Q: What does r2SCAN give for a carbon interstitial in Ni$_3$Si [Pm$\bar{3}$m, no. 221] (most stable site, C next to 6 Ni, C taken from CH4 with release of H2) (remark: not checked against measurements)?
A: The E$_{sol}$ (no ZPE) is 2.89 eV and the dissolution energy including zero-point vibrational energy is 2.36 eV.

Q: What does scalar-relativistic ωB97M-V give for an isolated Ne⁰–Cd⁰ atom pair (lowest electronic state found, relative to the separate atoms) (remark: not checked against measurements)?
A: The interatomic potential energy U(r) at r = 1.1 Å is 56.11 eV, the interatomic potential energy U(r) at r = 1.2 Å is 35.89 eV, the interatomic potential energy U(r) at r = 1.3 Å is 23.02 eV, the interatomic potential energy U(r) at r = 1.4 Å is 14.89 eV, the interatomic potential energy U(r) at r = 1.5 Å is 9.760 eV and the interatomic potential energy U(r) at r = 1.6 Å is 6.496 eV.

Task: estimate the RPBE//rev-vdW-DF2 result for BH adsorbed on Co(0001) (remark: the same calculation in rev-vdW-DF2 missed its lab check).
Answer: formation energy referenced to gas-phase BH$_3$ and H$_2$ -0.86 eV

Q: What does scalar-relativistic r2SCAN give for an isolated Ne⁰–Te⁰ atom pair (lowest electronic state found, relative to the separate atoms) (remark: not checked against measurements)?
A: The interatomic potential energy U(r) at r = 0.2 Å is 9388.5 eV, the interatomic potential energy U(r) at r = 0.25 Å is 5782.4 eV, the interatomic potential energy U(r) at r = 0.3 Å is 3826.0 eV, the interatomic potential energy U(r) at r = 0.35 Å is 2668.8 eV, the interatomic potential energy U(r) at r = 0.4 Å is 1907.8 eV and the interatomic potential energy U(r) at r = 0.45 Å is 1378.8 eV.